First-principles data

PET-MAD-S 1.6 (machine-learned potential) run on CrMoO6 (space group P4mm) (remark: without LO-TO splitting) finished: highest zone-center phonon = 1020 cm-1